GaSb (space group F-43m), P on Sb's site at the Sb core of the 30° Shockley partial, Burgers vector 1/6⟨112⟩, line along ⟨110⟩, glide plane (111), core structure: glide set, with its core atoms paired along the line, one defect per 17.3 Å of line by HSE06 on r2SCAN geometries (remark: the same calculation in r2SCAN missed its lab check in Si; an electronic state is unsure) => binding energy to the dislocation (positive if they attract, charge 0) 0.28 eV
clean bixbyite In$_2$O$_3$(111) surface, surface In atom (bonded to 5 O, and to Cl of the adsorbate; 0.8 Å below the adsorbate-free surface's top heavy atom) beside reacted ZrCl4 (split into Cl3Zr (on In and O) and Cl (on In)), areal coverage of 0.56 per square nanometer by PBEsol ΔSCF on r2SCAN+rVV10 geometries (remark: its lab check passed, but had no case like this; other products may be lower) => core-level In 3d5/2 binding-energy shift (relative to the substrate's own line) -0.06 eV
gas-phase dissociative electron attachment e⁻ + InF3(NHMe2) → InF2(NHMe2)⁻ + F by CCSD(T)//ωB97X-D3(BJ) (remark: not checked against measurements) => thermochemical threshold energy at 0 K 2.51 eV
amorphous Ta2O5 with 4.7 OH per nm², Ta atom (in C8H24N4Ta; bonded to 4 N, and to 2 O of the surface) of the adsorbed product of the step O-H* + Ta(NMe2)5 → O-Ta(NMe2)4* + HNMe2, coverage 0.79 per nm² by HSE06 ΔSCF on r2SCAN+rVV10 geometries (remark: not checked against measurements; one small patch, and a learned potential made the glass; the surface is metastable, as it has a lower form; the product may have lower forms; less sure for a transition metal in a compound) => core-level Ta 4f7/2 binding-energy shift (relative to Ta bonded to 5 N in gaseous Ta(NMe2)5) 0.04 eV